Simulation summary

With mBEEF, we obtain for a (110) surface slab of ordered MgZr0.5Ti0.5 (film thickness ~8 Å) a density of states N(E) averaged over approximately E_F ± 0.2 eV of 1.026 states/eV per atom.